Calculated properties

## low-density a-InGaZnO₄ (ρ = 4.75 g/cm³), Ga atom (bonded to 5 O; 3.08 Å from the defect) at an O vacancy holding one H (charge -1; as H on metal; the missing O was bonded to 2 In and 1 Zn; nearest metals In at 1.4 Å, In at 2.4 Å, Zn at 2.6 Å, Ga at 3.1 Å and In at 3.7 Å)
r2SCAN meta-GGA results
remark: such values missed their lab check; a learned potential made the glass; metals trap two of the electrons, and in HSE06 such forms are almost never as stable as charge +1
⁷¹Ga quadrupolar coupling constant C_Q: -16.8 MHz
electric-field-gradient (EFG) asymmetry η: 0.62